First-principles data

r2SCAN meta-GGA run on Ni2Si (space group Pnma), one P atom captured by the Si monovacancy, P in 9-fold Ni coordination finished: vibrational energy ħω of P in the fixed host (lowest of three modes) = 32 meV, vibrational energy ħω of P in the fixed host (middle of three modes) = 42 meV, vibrational energy ħω of P in the fixed host (highest of three modes) = 43 meV